First-principles data

crystal; system; functional; remark; thermodynamic transition level ε(0/-1) relative to the 4H-SiC valence band maximum [eV]; ε(0/-1) relative to the conduction band minimum of 4H-SiC, measured downward [eV]; Et − Ev (0/-1), a-SiO2 [eV]; depth of the (0/-1) defect level below the conduction band edge of amorphous SiO2 [eV]
interstitial H defect in the near-interface region of a SiO2/4H-SiC(1-100) stack; distance to interface 2 = 5.6 Å, in a-SiO2, CN(O) = 1 at q = +1, CN(O) = 1 at q = -1; DFT-HSE06; "one site in one model; one charge is only metastable; includes a wider rearrangement of the stack; its rebonding leaves an atom further out short of a bond; involves a charge that breaks a bond of the interface's own; the H stays a proton, with its electrons on the stack's own atoms; not converged with the cell's size; its depth differs with its charge; this method missed its lab check"; -0.34; 3.47; 2.01; 5.46